Relaxed structures from a DFT study of the reaction O-H* + Ta(NtBu)(NMe2)3 → O-Ta(NtBu)(NMe2)2* + HNMe2 (first ligand exchange) on hydroxylated α-Al2O3(0001), with 15.3 bridging OH per nm²

They can include metastable forms, forms that only their symmetry keeps from distorting, and reference structures, such as a clean host or a free molecule. Many lattices were held, and may come from another functional. Learned potentials proposed many of the starting structures, and made any amorphous part.

A slab (49 Al, 8 C, 41 H, 3 N, 84 O and 1 Ta atoms), relaxed in r2SCAN+rVV10 with the first 35 atoms held:
186
Lattice="12.5758 0 0 -6.2879 10.891 0 0 0 27.5" pbc="T T F"
Al 0.001 0 6
Al 8.085 1.556 6
Al 3.594 3.112 6
Al -0.897 4.668 6
Al 7.187 6.224 6
Al 2.696 7.78 6
Al -1.796 9.335 6
O 11.002 0.59 6.137
O 1.299 1.069 6.137
O 3.871 1.453 6.137
O 6.511 2.146 6.137
O 9.383 2.625 6.137
O -0.621 3.009 6.137
O 2.019 3.702 6.137
O 4.892 4.181 6.137
O 7.464 4.565 6.137
O -2.472 5.258 6.137
O 0.401 5.737 6.137
O 2.972 6.121 6.137
O 5.612 6.814 6.137
O -4.091 7.293 6.137
O -1.519 7.677 6.137
O 1.121 8.369 6.137
O 3.994 8.848 6.137
O 6.565 9.233 6.137
O -3.37 9.925 6.137
O -0.498 10.404 6.137
O 2.074 10.788 6.137
Al 5.39 1.038 7.002
Al 0.899 2.594 7.002
Al 8.984 4.149 7.002
Al 4.492 5.705 7.002
Al 0.001 7.261 7.002
Al -4.49 8.817 7.002
Al 3.594 10.373 7.002
Al 2.695 0.517 7.28
Al 10.779 2.073 7.28
Al 6.291 3.63 7.278
Al 1.797 5.19 7.278
Al -2.694 6.744 7.279
Al 5.39 8.298 7.279
Al 0.899 9.854 7.28
O 4.273 0.071 8.285
O 6.784 0.56 8.279
O 9.599 0.931 8.278
O -0.215 1.623 8.283
O 2.294 2.118 8.285
O 5.106 2.489 8.281
O 7.871 3.175 8.281
O 10.385 3.665 8.28
O 0.615 4.041 8.282
O 3.378 4.73 8.274
O 5.891 5.223 8.276
O 8.704 5.595 8.277
O -1.116 6.291 8.277
O 1.396 6.784 8.274
O 4.212 7.155 8.27
O 6.974 7.844 8.277
O -3.094 8.341 8.275
O -0.286 8.715 8.275
O 2.479 9.403 8.277
O 4.991 9.893 8.274
O -4.775 10.269 8.279
Al 3.597 3.115 9.142
Al -0.901 4.67 9.148
Al 7.194 6.22 9.149
Al 6.285 10.886 9.15
Al 8.086 1.55 9.154
Al 2.699 7.783 9.157
Al -1.799 9.335 9.156
Al 5.386 1.038 9.613
Al 0.896 2.59 9.605
Al 8.983 4.142 9.611
Al 4.503 5.712 9.595
Al -0.006 7.274 9.604
Al -4.494 8.812 9.609
Al 3.586 10.364 9.612
O 0.206 5.624 10.445
O 2.977 6.343 10.417
O 8.355 0.122 10.459
O 11.185 0.47 10.464
O 1.103 0.962 10.471
O 3.852 1.688 10.468
O 6.691 2.036 10.468
O 9.201 2.515 10.469
O -0.6 3.222 10.492
O 2.193 3.614 10.482
O 4.7 4.08 10.469
O 7.465 4.782 10.461
O -2.278 5.128 10.464
O 5.811 6.695 10.451
O 8.31 7.179 10.458
O -1.526 7.907 10.452
O 1.304 8.258 10.456
O 3.801 8.736 10.461
O 6.558 9.446 10.458
O -3.191 9.814 10.466
O -0.692 10.301 10.47
Al 1.798 5.26 11.312
Al 2.682 0.515 11.38
Al 10.783 2.06 11.392
Al 6.296 3.626 11.395
Al -2.677 6.736 11.378
Al 5.378 8.272 11.396
Al 0.9 9.85 11.39
Al 8.062 1.571 11.726
Al 3.582 3.141 11.7
Al -0.894 4.674 11.722
Al 7.18 6.237 11.712
Al -1.821 9.366 11.732
Al 6.245 10.858 11.716
Al 2.65 7.779 11.752
O 4.222 7.303 12.508
O 4.038 0.013 12.617
O 6.927 0.446 12.598
O 9.606 1.098 12.562
O 2.363 2.079 12.587
O 5.095 2.658 12.568
O 7.656 3.094 12.627
O -1.999 3.539 12.618
O 3.213 4.684 12.64
O 6.033 5.114 12.587
H 3.981 5.294 12.592
O 8.722 5.756 12.559
O -1.294 6.211 12.575
O 1.601 6.605 12.6
H -0.539 6.826 12.624
O 6.78 7.757 12.608
O -2.936 8.219 12.609
H 7.539 8.365 12.63
O -0.276 8.878 12.553
O 2.257 9.317 12.623
O 5.125 9.744 12.598
O -4.769 10.451 12.556
H 4.796 0.623 12.658
O -0.452 1.467 12.658
H 0.403 1.909 12.726
H 1.072 3.436 12.746
H 8.399 3.723 12.659
O 0.677 4.325 12.696
H 3.025 9.914 12.654
H 7.277 0.156 13.445
H -1.626 3.233 13.449
H -2.545 7.935 13.442
H 5.465 9.443 13.445
H 9.779 1.3 13.482
H 2.668 1.874 13.478
H 5.248 2.883 13.487
H 6.355 4.872 13.459
H 8.885 6.006 13.47
H 4.229 7.275 13.472
H -0.041 8.978 13.477
H -4.565 10.593 13.481
Ta 1.879 5.583 14.338
H 5.875 6.945 14.687
H -1.078 4.799 14.768
H 4.14 8.938 14.942
H 1.261 1.766 15.096
H 0.1 3.097 15.089
H 3.634 2.233 15.242
N 2.109 3.719 15.195
N 3.189 6.477 15.183
H -1.814 6.311 15.267
H 4.179 3.919 15.44
N 0.297 6.278 15.372
C 1.061 2.78 15.501
C -0.985 5.615 15.483
C 3.372 3.223 15.68
H 5.652 5.519 15.727
C 5.586 6.611 15.688
H -0.507 8.154 15.916
C 4.091 8.599 15.981
C 4.164 7.064 16.061
H 1.252 7.982 16.127
C 0.301 7.459 16.21
H 6.312 7.016 16.401
H 3.145 8.961 16.391
H -1.143 5.221 16.5
H 4.907 9.06 16.548
H 0.927 2.652 16.59
H 3.371 3.068 16.774
H 0.126 7.21 17.27
C 3.862 6.62 17.5
H 3.937 5.532 17.58
H 2.847 6.911 17.778
H 4.565 7.074 18.206

A slab (49 Al, 8 C, 41 H, 3 N, 84 O and 1 Ta atoms), relaxed in r2SCAN+rVV10 with the first 35 atoms held:
186
Lattice="12.5758 0 0 -6.2879 10.891 0 0 0 27.5" pbc="T T F"
Al 0.001 0 6
Al 8.085 1.556 6
Al 3.594 3.112 6
Al -0.897 4.668 6
Al 7.187 6.224 6
Al 2.696 7.78 6
Al -1.796 9.335 6
O 11.002 0.59 6.137
O 1.299 1.069 6.137
O 3.871 1.453 6.137
O 6.511 2.146 6.137
O 9.383 2.625 6.137
O -0.621 3.009 6.137
O 2.019 3.702 6.137
O 4.892 4.181 6.137
O 7.464 4.565 6.137
O -2.472 5.258 6.137
O 0.401 5.737 6.137
O 2.972 6.121 6.137
O 5.612 6.814 6.137
O -4.091 7.293 6.137
O -1.519 7.677 6.137
O 1.121 8.369 6.137
O 3.994 8.848 6.137
O 6.565 9.233 6.137
O -3.37 9.925 6.137
O -0.498 10.404 6.137
O 2.074 10.789 6.137
Al 5.391 1.038 7.002
Al 0.899 2.594 7.002
Al 8.984 4.149 7.002
Al 4.492 5.705 7.002
Al 0.001 7.261 7.002
Al -4.49 8.817 7.002
Al 3.594 10.373 7.002
Al 2.695 0.518 7.278
Al 10.78 2.075 7.279
Al 6.291 3.632 7.279
Al 1.795 5.189 7.279
Al -2.693 6.741 7.279
Al 5.39 8.298 7.279
Al 0.9 9.854 7.279
O 4.273 0.07 8.285
O 6.785 0.56 8.275
O 9.599 0.931 8.275
O -0.212 1.621 8.277
O 2.298 2.117 8.28
O 5.103 2.488 8.283
O 7.869 3.178 8.276
O 10.382 3.669 8.274
O 0.619 4.042 8.281
O 3.377 4.736 8.279
O 5.889 5.227 8.278
O 8.702 5.599 8.275
O -1.114 6.291 8.277
O 1.4 6.783 8.276
O 4.209 7.155 8.281
O 6.972 7.845 8.281
O -3.094 8.34 8.276
O -0.283 8.714 8.274
O 2.483 9.401 8.277
O 4.992 9.89 8.274
O -4.774 10.268 8.279
Al 8.088 1.555 9.147
Al 3.59 3.12 9.137
Al -1.792 9.331 9.149
Al 6.284 10.889 9.143
Al -0.902 4.667 9.162
Al 7.193 6.218 9.151
Al 2.694 7.78 9.158
Al 5.389 1.038 9.606
Al 0.896 2.603 9.61
Al 8.992 4.15 9.608
Al 4.492 5.716 9.607
Al -0.001 7.263 9.608
Al -4.495 8.807 9.605
Al 3.588 10.366 9.609
O 0.207 5.621 10.443
O 1.308 8.269 10.447
O 8.355 0.12 10.455
O 11.188 0.47 10.452
O 1.119 0.976 10.467
O 3.852 1.681 10.474
O 6.697 2.036 10.455
O 9.196 2.517 10.458
O -0.619 3.223 10.458
O 2.218 3.595 10.485
O 4.71 4.083 10.463
O 7.469 4.79 10.453
O -2.277 5.133 10.464
O 2.974 6.336 10.467
O 5.803 6.7 10.469
O 8.307 7.182 10.461
O -1.519 7.906 10.458
O 3.809 8.737 10.469
O 6.571 9.458 10.465
O -3.192 9.808 10.463
O -0.693 10.303 10.464
Al 2.686 0.5 11.345
Al 10.773 2.072 11.38
Al 6.312 3.634 11.378
Al 1.762 5.21 11.381
Al -2.673 6.724 11.382
Al 5.393 8.288 11.394
Al 0.898 9.85 11.383
Al 12.547 0.01 11.707
Al 8.061 1.571 11.713
Al 3.615 3.143 11.685
Al 7.181 6.245 11.72
Al 2.667 7.793 11.735
Al -1.825 9.358 11.721
Al -0.861 4.661 11.753
O 9.594 1.086 12.549
O 5.136 2.654 12.529
O 1.518 6.679 12.528
O 4.053 0.028 12.598
O 6.926 0.448 12.594
H 4.836 0.612 12.597
O -0.466 1.51 12.598
O 7.675 3.096 12.617
O -2.012 3.548 12.614
H 8.439 3.701 12.646
O 0.686 4.234 12.616
O 6.062 5.107 12.602
O 8.721 5.762 12.559
O -1.306 6.208 12.602
H -0.543 6.815 12.623
O 4.216 7.306 12.576
O 6.775 7.764 12.624
O -2.944 8.224 12.602
O -0.288 8.901 12.569
O 2.267 9.323 12.624
O 5.151 9.763 12.608
H 3.013 9.948 12.648
O -4.76 10.507 12.574
H 0.242 2.16 12.699
O 3.182 4.647 12.677
H 3.883 5.329 12.732
H 7.539 8.366 12.657
O 2.489 2.121 12.777
H 7.307 0.176 13.434
H 3.067 1.662 13.408
H 6.478 4.796 13.412
H -2.558 7.942 13.436
H 5.548 9.482 13.438
H 9.774 1.332 13.458
H 5.29 2.867 13.45
H -1.615 3.293 13.455
H 8.901 5.992 13.471
H 1.53 6.395 13.48
H 4.339 7.601 13.481
H -0.112 9.143 13.479
H -4.644 10.817 13.475
Ta 1.713 3.786 14.292
H 4.758 4.695 14.65
H 12.014 0.443 14.809
H 10.391 2.32 14.971
H -0.624 5.585 15.037
N 1.474 5.676 15.071
N 0.52 2.848 15.247
H 5.533 3.197 15.23
H 3.502 6.213 15.242
N 3.404 3.227 15.335
C 4.685 3.896 15.389
H 0.035 7.168 15.471
C 0.177 6.08 15.588
H 2.358 7.52 15.583
C 2.536 6.438 15.699
C -0.274 0.623 15.848
H 0.744 0.252 16.005
H 4.262 1.39 15.952
C 10.77 2.592 15.96
C -0.351 2.131 16.134
H -1.882 3.677 16.07
H 2.513 1.544 16.225
C 3.455 2.088 16.239
H 4.863 4.338 16.384
H 11.632 0.065 16.511
H 10.119 2.119 16.702
H 0.071 5.846 16.66
H 2.621 6.229 16.778
H 3.66 2.401 17.277
C 0.062 2.416 17.587
H 1.089 2.095 17.77
H 0.001 3.489 17.787
H -0.597 1.89 18.286

A slab (49 Al, 8 C, 41 H, 3 N, 84 O and 1 Ta atoms), relaxed in r2SCAN+rVV10 with the first 35 atoms held:
186
Lattice="12.5758 0 0 -6.2879 10.891 0 0 0 27.5" pbc="T T F"
Al 0.001 0 6
Al 8.085 1.556 6
Al 3.594 3.112 6
Al -0.897 4.668 6
Al 7.187 6.224 6
Al 2.696 7.78 6
Al -1.796 9.335 6
O 11.002 0.59 6.137
O 1.299 1.069 6.137
O 3.871 1.453 6.137
O 6.511 2.146 6.137
O 9.383 2.625 6.137
O -0.621 3.009 6.137
O 2.019 3.702 6.137
O 4.892 4.181 6.137
O 7.464 4.565 6.137
O -2.472 5.258 6.137
O 0.401 5.737 6.137
O 2.972 6.121 6.137
O 5.612 6.814 6.137
O -4.091 7.293 6.137
O -1.519 7.677 6.137
O 1.121 8.369 6.137
O 3.994 8.848 6.137
O 6.565 9.233 6.137
O -3.37 9.925 6.137
O -0.498 10.404 6.137
O 2.074 10.789 6.137
Al 5.391 1.038 7.002
Al 0.899 2.594 7.002
Al 8.984 4.149 7.002
Al 4.492 5.705 7.002
Al 0.001 7.261 7.002
Al -4.491 8.817 7.002
Al 3.594 10.373 7.002
Al 2.696 0.519 7.279
Al 10.78 2.075 7.28
Al 6.288 3.631 7.279
Al 1.797 5.186 7.279
Al -2.694 6.742 7.279
Al 5.391 8.299 7.278
Al 0.898 9.855 7.278
O 4.276 0.066 8.277
O 6.79 0.557 8.279
O 9.597 0.93 8.282
O -0.216 1.625 8.28
O 2.296 2.117 8.277
O 5.108 2.486 8.278
O 7.87 3.176 8.28
O 10.382 3.67 8.279
O 0.616 4.046 8.279
O 3.378 4.734 8.279
O 5.889 5.225 8.274
O 8.7 5.598 8.277
O -1.113 6.289 8.278
O 1.396 6.784 8.274
O 4.208 7.155 8.278
O 6.971 7.846 8.276
O -3.095 8.339 8.274
O -0.281 8.711 8.276
O 2.48 9.403 8.276
O 4.991 9.895 8.278
O -4.775 10.268 8.276
Al 7.186 6.221 9.147
Al 2.693 7.779 9.135
Al -1.796 9.332 9.147
Al 0.003 0.002 9.15
Al 8.085 1.553 9.153
Al 3.595 3.111 9.151
Al -0.895 4.668 9.153
Al 5.387 1.035 9.607
Al 0.9 2.599 9.611
Al 8.982 4.146 9.607
Al 4.488 5.703 9.609
Al -0.002 7.264 9.608
Al -4.494 8.818 9.604
Al 3.593 10.372 9.609
O -1.532 7.897 10.446
O 8.366 0.104 10.48
O 11.187 0.479 10.466
O 1.111 0.965 10.461
O 3.869 1.677 10.459
O 6.7 2.025 10.464
O 9.197 2.513 10.465
O -0.616 3.238 10.466
O 2.202 3.593 10.472
O 4.71 4.073 10.46
O 7.464 4.783 10.461
O -2.287 5.141 10.464
O 0.216 5.643 10.473
O 2.955 6.336 10.454
O 5.806 6.698 10.453
O 8.295 7.185 10.457
O 1.316 8.266 10.459
O 3.807 8.742 10.46
O 6.565 9.458 10.457
O -3.189 9.815 10.461
O -0.69 10.296 10.457
Al 2.694 0.519 11.385
Al 10.784 2.075 11.382
Al 6.293 3.621 11.381
Al 1.797 5.187 11.427
Al -2.703 6.739 11.371
Al 5.406 8.299 11.382
Al 0.886 9.84 11.39
Al 12.554 0.021 11.72
Al 8.07 1.563 11.722
Al 3.573 3.131 11.715
Al -0.913 4.694 11.721
Al 7.163 6.239 11.715
Al 2.701 7.773 11.678
Al -1.828 9.356 11.712
O 4.254 7.31 12.492
O -0.287 8.876 12.523
O 6.942 0.425 12.587
H 4.817 0.6 12.643
O 9.61 1.098 12.58
O -0.417 1.549 12.621
O 2.44 2.001 12.595
H 0.345 2.157 12.632
O 5.115 2.65 12.563
O 7.664 3.087 12.627
O -2.035 3.554 12.611
H 8.419 3.701 12.648
O 0.618 4.267 12.599
O 3.187 4.648 12.62
O 6.049 5.102 12.613
H 3.937 5.267 12.629
O 8.707 5.762 12.56
O -1.329 6.228 12.613
H -0.608 6.879 12.553
O 6.776 7.764 12.623
O -2.954 8.223 12.596
H 7.539 8.369 12.642
O 5.138 9.779 12.596
O -4.769 10.437 12.563
O -2.226 10.876 12.624
O 1.609 6.697 12.67
O 2.277 9.24 12.711
H 3.035 9.858 12.731
H 2.811 1.736 13.441
H -1.602 3.242 13.412
H 6.472 4.802 13.422
H 4.367 7.333 13.446
H -2.565 7.945 13.431
H 5.519 9.461 13.419
H 7.241 0.159 13.459
H 9.76 1.417 13.472
H 5.266 2.94 13.463
H 0.767 4.653 13.477
H 8.877 6.031 13.463
H -0.105 8.912 13.48
H -4.601 10.695 13.47
Ta 1.663 7.077 14.564
H 0.943 2.919 14.672
H 3.714 9.334 14.947
H -1.237 4.418 14.996
N 0.36 8.484 15.236
H 1.736 10.083 15.194
N 1.064 5.595 15.349
H 5.23 8.473 15.263
H 0.029 10.572 15.314
H -1.3 7.21 15.369
N 3.496 7.271 15.362
H -1.687 8.948 15.439
H 5.267 6.152 15.599
C 4.169 8.547 15.554
C 0.77 9.821 15.635
C 1.251 3.18 15.687
H 2.341 3.277 15.694
H 3.758 5.237 15.801
C -0.965 8.175 15.752
C -0.925 4.385 16.043
C 4.24 6.194 15.997
C 0.603 4.492 16.152
H 0.968 2.362 16.357
H -1.283 3.456 16.499
H -1.403 5.224 16.555
H 4.147 8.861 16.609
H 0.866 9.908 16.729
H -0.981 8.137 16.852
H 4.312 6.341 17.086
C 0.991 4.756 17.614
H 2.078 4.797 17.718
H 0.578 5.713 17.944
H 0.608 3.964 18.266
